formula & symmetry & case & functional & result \\
\hline
orthorhombic Al$_4$TaTi & Amm2, No. 38 & - & PBEsol & cell volume per atom 16 Å3/atom \\
rhombohedral NbTaLi$_2$O$_6$ & R3, No. 146 & substitutional Mo on the Nb site, 1 out of 4 & PBEsol & M$_{tot}$ per cell 1 μ_B \\